With r²SCAN, we obtain for CdZn2Se3 [Imm2, orthorhombic] (pressurized to 4 GPa) a longest distance from Se to its first shell of neighbours of 2.600 Å and a change in volume of -5.671 %.

With HSE06, we obtain for ZnTlAlSe3Te [P1, triclinic] (under biaxial strain of -1.5% in the (001) plane) a longest distance from Se to its first shell of neighbours of 2.688 Å and a strain normal to the (001) plane of 1.455 %.